DFT results

ωB97M-V//ωB97X-D3(BJ) run on dissociation of gaseous InCl2(NH2)⁻ into InCl2 and NH2⁻ (remark: not checked against measurements) finished: 0 K dissociation energy = 4.03 eV
DFT (r2SCAN) run on polar orthorhombic (Pca21) HfO2 with Sn on 3.12% of the cation sites and uncompensated vacancies on 1.56% of the O sites, stress-free, one quasi-random Hf31SnO63 cell (remark: not checked against measurements) finished: BH = 207 GPa, shear modulus (Voigt–Reuss–Hill average) = 111 GPa
ωB97M-V/SMD//B3LYP-D4 run on TS1 for Al–O bond cleavage in AlF2(H2O)-OAl(OH)2(H2O) (Al2O3 cluster model) by aqueous HF2⁻, 3 further explicit waters, etchant at 1 mol/L, a path on which the metal first binds the new group; at this point: Al-F forms finished: Wiberg index of the scissile Al–O bond to the leaving group = 0.41, charge of the central Al in Knizia's intrinsic atomic orbital scheme = 1.55 e, charge of the departing O atom in the intrinsic atomic orbital basis = -0.91 e, WBI(Al–F, forming) = 0.09
ωB97M-V//ωB97X-D3(BJ) run on gaseous InMe2(NHMe), name: dimethyl(methylamido)indium finished: root-mean-square orbital radius r_rms of the excess electron (relaxed anion) = 2.4 Å
r2SCAN+rVV10 run on a (110) superlattice of rock-salt SrO and BaO, 1 and 1 cation planes in turn, stress-free, space group P4mm, pseudocubic axes a ≤ b (remark: not checked against measurements; functionals disagree on how polar it is) finished: site-averaged Sr polar displacement δa = 0.000 Å, polar displacement parallel to b averaged over strontium sites = 0.000 Å, mean Sr polar displacement along the c axis = 0.030 Å
harmonic transition-state theory on optB88-vdW//rev-vdW-DF2 run on Cl-transfer step from adsorbed BCl3 to the W(110) surface, BCl3* → BCl2* + Cl* (remark: the same calculation in rev-vdW-DF2 missed its lab check on barriers) finished: log10 kf(200 °C) in s⁻¹ = 12.0, log10 kf(300 °C) in s⁻¹ = 12.2, log10 kf(400 °C) in s⁻¹ = 12.4, log10 of the backward rate constant in site⁻¹ s⁻¹ at 300 °C and unit coverages = 4.4, log10 of the reactive sticking coefficient at 300 °C = 0.0
DFT-PBEsol run on wurtzite Al0.75Sc0.25N with As on 8.33% of the anion sites, stress-free, one quasi-random Al36Sc12N44As4 cell, single domain (remark: not checked against measurements) finished: C11 = 287 GPa, C12 = 142 GPa, C13 = 108 GPa, C33 = 221 GPa, C44 = 88 GPa
r2SCAN+rVV10 run on RuAl(110) with 9.0 F per nm² on the terrace, etch step *AlF + *F → AlF2(g) (the Al is an adatom, and takes F from the terrace), 1.00 nm² supercell (remark: not checked against measurements; its electronic state is in doubt; r2SCAN+rVV10's magnetism here may be an artefact; the open-shell product is less sure) finished: overall activation barrier including product desorption (maximum energy increase from any state to a subsequent one) = 3.07 eV